Task: estimate the TASK result for the O interstitial at the a-SiO<sub>2</sub>/a-InGaZnO<sub>4</sub> interface, structural model 2 (6.3 Å into the amorphous InGaZnO4 from interface 2, bonded to 1 Ga + 1 In + 1 Zn at charge +2, bonded to 1 Ga + 1 In + 1 Zn at charge -2) (remark: one site in one model; a metastable level in HSE06; the glass itself may hold the carrier; the defect moves or rebonds away from this site; its depth differs with its charge; the same calculation in HSE06 missed its lab check).
Answer: E(0/-1) − E<sub>V</sub>, with E<sub>V</sub> of amorphous InGaZnO<sub>4</sub> 0.81 eV

Task: estimate the DFT (r2SCAN) result for a missing gallium atom near the interface of amorphous Al<sub>2</sub>O<sub>3</sub> grown on amorphous InGaZnO<sub>4</sub> (2.2 Å from interface 1 on the amorphous InGaZnO<sub>4</sub> side) (remark: one site in one model; the glass itself may hold the carrier; an unsure charge correction; the same calculation in HSE06 missed its lab check).
Answer: E(-1/-3) − E<sub>V</sub>, with E<sub>V</sub> of amorphous InGaZnO<sub>4</sub> 0.98 eV